Task: estimate the r2SCAN+U+rVV10 result for CoSnO<sub>4</sub> (P2/m).
Answer: magnetic moment 0.04 μB per atom